S diffusion along the Σ9 (221)[1-10] STGB in fcc Cu / r2SCAN (remark: this method missed its lab check) / energy change on segregation from the lowest-energy site in bulk Cu (negative if energetically favourable) -0.75 eV